Calculated properties

Mg,W-codoped polar orthorhombic Hf0.5Zr0.5O2 (Pca2₁) with 6.25% Mg and 6.25% W on the cation sites, fully relaxed at zero stress, one Hf14Zr14Mg2W2O64 special quasirandom structure, uniform switching path that exchanges the polar and spacer layers
functional: DFT-LDA
remark: not checked against measurements
E_reversed − E_initial (dopants fixed in place): 3.6 meV per formula unit
spontaneous polarization Ps (half the switched charge along c): 56.2 μC/cm2

HfO2 (polar orthorhombic Pca2₁) doped with Al on 12.5% of the cation sublattice and charge-balanced by vacancies on 3.12% of O sites, film orientation (111), biaxial strain 0%, one Hf28Al4O62 SQS, switching path: uniform, polar ↔ spacer layer swap
functional: r2SCAN+rVV10
remark: not checked against measurements; a more distorted form of the stress-free polar phase is lower
E_reversed − E_initial (dopants fixed in place): -23.0 meV per formula unit
spontaneous polarization Ps (half the switched charge along c): 32.8 μC/cm2
spontaneous polarization along the film normal: 19.1 μC/cm2

polar Pca2₁ phase of HfO2 with 6.25 cat.% Y and H on 3.12% of anion sites, fully relaxed at zero stress, one Hf30Y2O62H2 special quasirandom structure, uniform switching path that exchanges the polar and spacer layers
functional: r2SCAN+rVV10
remark: not checked against measurements
E_reversed − E_initial (dopants fixed in place): 24.9 meV per formula unit
spontaneous polarization Ps (half the switched charge along c): 51.0 μC/cm2

Hf0.5Zr0.5O2 (polar orthorhombic Pca2₁) doped with Mg on 3.12% of the cation sublattice and charge-balanced by vacancies on 1.56% of O sites, (001) film, +3% biaxial strain, Zr16Hf15MgO63 SQS cell, homogeneous polarization switching via the tetragonal phase
functional: r2SCAN+rVV10
remark: not checked against measurements; the tetragonal structure is no minimum here, so the path may pass by others
E_reversed − E_initial (dopants fixed in place): 9.9 meV per formula unit
spontaneous polarization Ps (half the switched charge along c): 37.5 μC/cm2

polar orthorhombic (Pca21) Hf0.5Zr0.5O2 with Er on 6.25% of the cation sites and compensating vacancies on 1.56% of the O sites, (001) film at +2% biaxial strain, one quasi-random Hf15Zr15Er2O63 cell, uniform polarization reversal with the polar and spacer layers swapping roles
functional: DFT-LDA
remark: not checked against measurements
E_reversed − E_initial (dopants fixed in place): 10.7 meV per formula unit
spontaneous polarization Ps (half the switched charge along c): 46.0 μC/cm2

polar orthorhombic (Pca21) HfO2 with Y on 3.12% of the cation sites and H on 1.56% of the anion sites, stress-free, one quasi-random Hf31YO63H cell, uniform polarization reversal with the polar and spacer layers swapping roles
functional: DFT-LDA
remark: not checked against measurements
E_reversed − E_initial (dopants fixed in place): 11.4 meV per formula unit
spontaneous polarization Ps (half the switched charge along c): 55.4 μC/cm2

polar orthorhombic (Pca21) ZrO2 with Mg on 3.12% of the cation sites and Mo on 3.12% of the cation sites, stress-free, one quasi-random Zr30MgMoO64 cell, uniform polarization reversal with the polar and spacer layers swapping roles
functional: DFT (PBEsol)
remark: not checked against measurements
E_reversed − E_initial (dopants fixed in place): -1.2 meV per formula unit
spontaneous polarization Ps (half the switched charge along c): 53.1 μC/cm2

polar Pca2₁ phase of Hf0.5Zr0.5O2 with 12.5 cat.% Ta and N on 6.25% of anion sites, fully relaxed at zero stress, one Hf14Zr14Ta4O60N4 special quasirandom structure, uniform switching path that exchanges the polar and spacer layers
functional: DFT (r2SCAN)
remark: not checked against measurements
E_reversed − E_initial (dopants fixed in place): 39.2 meV per formula unit
spontaneous polarization Ps (half the switched charge along c): 53.5 μC/cm2